DFT results

HISS run on N on O's site near the interface of amorphous Al2O3 on amorphous InGaZnO4, 0.2 Å into the amorphous InGaZnO4 from interface 1 (remark: one site in one model; the glass itself may hold the carrier; includes a wider rearrangement of the stack; an unsure charge correction; its depth differs with its charge; the same calculation in HSE06 missed its lab check) finished: transition level above valence band of amorphous InGaZnO4 (+7/+5) = 0.67 eV